DFT results

a-In-Zn-O (cation ratio In:Zn = 1:2), O atom (neighbours Zn at 1.95 Å (which has 4 O), Zn at 2.00 Å (4 O), In at 2.10 Å (5 O), Zn at 2.45 Å (3 O); 3.34 Å from the defect) at an O vacancy (charge 0; the missing O was bonded to 1 In and 2 Zn; nearest metals Zn at 1.6 Å, Zn at 1.6 Å, In at 1.9 Å, Zn at 3.3 Å and Zn at 3.4 Å), broadened by 1 eV, energy scale aligned to the experimental peak of ZnO by LAK with a full core hole on r2SCAN geometries (remark: not checked against measurements; a learned potential made the glass) => O K-edge XANES peak height (absolute cross section, peak 1 of 2) 0.96 Mb, oxygen K-edge photoabsorption cross section at peak 2 of 2 0.97 Mb
a-In-Ga-O (cation ratio In:Ga = 1:2), O atom (neighbours Ga at 1.82 Å (which has 4 O), Ga at 1.84 Å (4 O); 3.78 Å from the defect) at an O vacancy (charge 0; the missing O was bonded to 2 In and 1 Ga; nearest metals In at 1.6 Å, Ga at 1.8 Å, In at 2.7 Å, Ga at 3.0 Å and Ga at 3.3 Å), broadened by 1 eV, energy scale aligned to the experimental peak of ZnO by LAK with a full core hole on r2SCAN geometries (remark: not checked against measurements; a learned potential made the glass) => O K-edge XANES peak height (absolute cross section, peak 1 of 2) 0.93 Mb, oxygen K-edge photoabsorption cross section at peak 2 of 2 0.98 Mb
amorphous Ga-Zn oxide (Ga:Zn = 1:2), O atom (neighbours Ga at 1.86 Å (which has 4 O), Ga at 1.87 Å (4 O), Zn at 1.96 Å (4 O)), defect-free, quenched sample 5, 1 eV broadening, energy scale calibrated to ZnO's measured peak by r2SCAN with half a core hole (remark: not checked against measurements; a learned potential made the glass) => O K-edge XANES peak height (absolute cross section, peak 1 of 2) 0.93 Mb, oxygen K-edge photoabsorption cross section at peak 2 of 2 1.43 Mb
amorphous multicomponent oxide with In, Ga and Zn cations in a mole ratio of 3:2:1, O atom (neighbours Ga at 1.93 Å (which has 4 O), In at 2.18 Å (6 O), In at 2.26 Å (4 O), In at 2.27 Å (6 O); 2.56 Å from the defect) at an O vacancy (charge 0; the missing O was bonded to 2 In and 1 Ga; nearest metals In at 1.5 Å, In at 1.8 Å, Ga at 2.2 Å, In at 3.6 Å and Ga at 3.7 Å), broadened by 1 eV, energy scale aligned to the experimental peak of ZnO by r2SCAN with a full core hole (remark: not checked against measurements; a learned potential made the glass; the structure isn't a minimum in HSE06) => O K-edge XANES peak height (absolute cross section, peak 1 of 3) 0.89 Mb, oxygen K-edge photoabsorption cross section at peak 2 of 3 0.84 Mb, photoabsorption cross-section σ at the 3rd of 3 O K-edge peaks 0.44 Mb